PET-OMat-S (machine-learned potential) predicts that GeSi<sub>2</sub>C<sub>3</sub> (space group #186) (at the lattice parameters of SnSi<sub>2</sub>C<sub>3</sub>) has a shear modulus (Hill average) of 141.8 GPa, a Young's modulus (Hill average) of 301.2 GPa, an elastic constant C11 of 320.9 GPa, an elastic constant C12 of 28.17 GPa, an elastic constant C13 of 0.46 GPa and an elastic constant C33 of 332.3 GPa. GFN1-xTB (tight binding) gives 2H-tungsten(IV) selenide a shear modulus (Hill average) of 40.06 GPa, a Young's modulus (Hill average) of 96.71 GPa, an elastic constant C11 of 183.2 GPa, an elastic constant C12 of 24.12 GPa and an elastic constant C13 of 11.93 GPa. Experiment gives WSe2 (P63/mmc) a Young's modulus of 258.6 GPa (monolayer).